| crystal | space group | system | functional | formation energy [eV atom⁻¹] |
|---|---|---|---|---|
| Gd8C8Br3 | Pmm2, no. 25 | - | r²SCAN+rVV10 | -0.80 |
| NaBaSb | P4/nmm | - | r2SCAN | -1.05 |
| Na2GeTeO6 | R-3, no. 148 | - | r2SCAN | -1.56 |
| Sc3RhSi3 | C2/m | - | r2SCAN | -0.99 |
| PrPd2In7 | I4/mmm, no. 139 | - | r2SCAN | -0.54 |
| CuTiS2 | Pnma, no. 62 | NM calculation | r2SCAN | -1.03 |
| WFeP2 | P21/m, no. 11 | NM calculation | r2SCAN | -0.33 |
| NaYRh4B4 | F222, no. 22 | - | r2SCAN | -0.59 |